MACE-MPA-0 (machine-learned potential) gives Ru5Co2Ni (R-3m) an elastic constant C44 of 65.01 GPa, a Poisson's ratio (Hill average) of 0.373, a longitudinal speed of sound in a polycrystal of 5.569 km/s, a transverse speed of sound in a polycrystal of 2.509 km/s and an elastic Debye temperature of 357.7 K.
SCAN gives MgGeTeO6 (P312) (remark: doubtful) a hole mass (harmonic mean over directions) of 2.960 m_e.
PET-MAD-S 1.6+D3(BJ) (machine-learned potential) predicts that Hf2TiS4Se2 (P3m1) has a bulk modulus of 38 GPa.
HSEsol predicts that Ir6Al5Si (Cmmm) has a computed band gap of 0.00 eV.